Calculations on La2V2O7 [I4_1/a] with r2SCAN meta-GGA yield a total magnetic moment per atom of 0.18 μB/atom. Calculations on a sheet of ScFeCl6 (+1% biaxial strain in its plane) with rSCAN yield a total magnetic moment per atom of 0.62 μB/atom. Calculations on Ba4AlFeNb2O12 [Amm2] with r2SCAN meta-GGA yield a total magnetic moment per atom of 0.25 μB/atom. With DFT (PBEsol), we obtain for Mn2Cu2GeSb [Pmm2] a total magnetic moment per atom of 0.89 μB/atom. Calculations on RuAg [Cmmm] with DFT (PBEsol) yield a total magnetic moment per atom of 0.28 μB/atom. With DFT (PBEsol), we obtain for CsLaFeTaO6 [F-43m] a total magnetic moment per atom of 0.50 μB/atom. With DFT-LDA, we obtain for Ag3CuCo2Sn2 [Pm] (with the lattice vectors of Ag3CuPd2Sn2) a total magnetic moment per atom of 0.16 μB/atom. Calculations on CrMn3Te4 [C2/m] with optB88-vdW yield a total magnetic moment per atom of 0.11 μB/atom. With DFT (PBE), we obtain for La3Mn2Sn7 [P2/m] a total magnetic moment per atom of 0.00 μB/atom. With PBE+U, we obtain for Mn3Ru4AgO12 [Im-3] a total magnetic moment per atom of 0.30 μB/atom. Calculations on Cu2Co3Ni3 [P4mm] with DFT (PBEsol) yield a total magnetic moment per atom of 0.81 μB/atom. Calculations on VSnS3Se [P3m1] with DFT (PBEsol) yield a total magnetic moment per atom of 0.17 μB/atom. With HSEsol, we obtain for iron monoselenide [Fm-3m] (remark: not the ground state) a total magnetic moment per atom of 2.00 μB/atom. Calculations on SrCa2Mn2O6 [I4/mmm] with r2SCAN meta-GGA yield a total magnetic moment per atom of 0.00 μB/atom. Calculations on PbFeCO4 [Cmce] with r2SCAN meta-GGA yield a total magnetic moment per atom of 0.00 μB/atom. With DFT (PBEsol), we obtain for VGe3 [Pm-3n] a total magnetic moment per atom of 0.40 μB/atom. With r2SCAN meta-GGA, we obtain for Ba2CaCr2O7 [Cmcm] a total magnetic moment per atom of 0.33 μB/atom. With AM05, we obtain for Ta2NbCrV2C4 [Pm] a total magnetic moment per atom of 0.00 μB/atom. Calculations on manganese fluosilicate [P4/mmm] with rev-vdW-DF2 yield a total magnetic moment per atom of 0.58 μB/atom. With RPBE, we obtain for CdMn3Se4 [P-3m1] (at 1.5 GPa) a total magnetic moment per atom of 0.62 μB/atom. With DFT (PBE), we obtain for HfVO4 [P2_1/c] (uniaxial strain ε = +1.6% along [010]) a total magnetic moment per atom of 0.17 μB/atom. Calculations on FeIr3PtNi3 [P-4m2] with r2SCAN meta-GGA yield a total magnetic moment per atom of 0.59 μB/atom. Calculations on K3CrF7 [P4/mbm] (ferromagnetic (100) planes stacked antiferromagnetically) with HSE06 hybrid DFT yield a total magnetic moment per atom of 0.00 μB/atom. Calculations on CoCuAl [P3m1] with SCAN yield a total magnetic moment per atom of 0.51 μB/atom. With r2SCAN meta-GGA, we obtain for Co4OF6 [Ccce] a total magnetic moment per atom of 0.00 μB/atom. Calculations on Mn2PtPd [Pmmm] (uniaxial strain ε = +3.6% along [100]) with DFT (PBE) yield a total magnetic moment per atom of 0.00 μB/atom. Calculations on Ba2TaRuO6 [P4/mmm] with rev-vdW-DF2 yield a total magnetic moment per atom of 0.08 μB/atom. Calculations on Mg3CoSi2O8 [Imma] with PBE+U yield a total magnetic moment per atom of 0.21 μB/atom. Calculations on Fe5CuSe6 [R-3] with r2SCAN meta-GGA yield a total magnetic moment per atom of 1.26 μB/atom. With DFT (PBE), we obtain for Lu2NiAlO6 [P4/mmm] (at 4.5 GPa) (remark: doubtful) a total magnetic moment per atom of 0.04 μB/atom. Calculations on YNiFeO4 [P-1] with r2SCAN meta-GGA yield a total magnetic moment per atom of 0.00 μB/atom. With DFT (PBE), we obtain for alpha-Na2Ti3Cl8 a total magnetic moment per atom of 0.46 μB/atom.